{"formula": "orthorhombic RuCoCuAl3", "sg": "Amm2, No. 38", "xc": "DFT-PBEsol", "density of states within about 0.2 eV of the Fermi level [states/eV per atom]": 0.452, "spin polarisation near the Fermi level [%]": -7.89, "largest spin moment on one atom [μB]": 0.378}
{"formula": "monoclinic NbMo", "sg": "P2/m, No. 10", "case": "(100) facet, 9.3 Å film", "xc": "DFT-r2SCAN", "density of states within about 0.2 eV of the Fermi level [states/eV per atom]": 0.630}
{"formula": "HfNi", "case": "(010)-oriented film, about 15 Å thick, with Ti for the outermost Hf", "xc": "PW91", "density of states within about 0.2 eV of the Fermi level [states/eV per atom]": 0.922}
{"formula": "trigonal Ti2VCN2", "sg": "P3m1, No. 156", "case": "(11-20) facet, 8.9 Å film", "xc": "DFT-PBEsol", "density of states within about 0.2 eV of the Fermi level [states/eV per atom]": 0.413}
{"formula": "TaW2", "case": "(10-10)-oriented film, about 8 Å thick ({211} on the underlying cubic axes), with Nb for the outermost W", "xc": "DFT-PBE", "density of states within about 0.2 eV of the Fermi level [states/eV per atom]": 0.986}
{"formula": "indium metal", "case": "(111)-oriented film, about 10 Å thick, with Mg for the outermost In", "xc": "PBEsol+D3", "remark": "doubtful", "density of states within about 0.2 eV of the Fermi level [states/eV per atom]": 0.371}
{"formula": "orthorhombic TiTaSi4", "sg": "Amm2, No. 38", "case": "(010) facet, 7.1 Å film", "xc": "DFT-r2SCAN", "density of states within about 0.2 eV of the Fermi level [states/eV per atom]": 0.405}
{"formula": "orthorhombic indium monoantimonide", "sg": "Imm2, No. 44", "xc": "DFT-PBEsol", "density of states within about 0.2 eV of the Fermi level [states/eV per atom]": 0.400, "mean Fermi velocity [10⁵ m/s]": 12.19}